Calculated properties

crystal	space group	theory	average volume per atom [Å³ per atom]
Mo3Nb5	Pmm2, No. 25	r²SCAN+SOC	17
K2PtBr4	P4/mmm	DFT-r2SCAN	34
Ba2Au3Ga	Pmm2	DFT-HSE06	29
Al4In2P3As3	P3m1, No. 156	r²SCAN+D4	23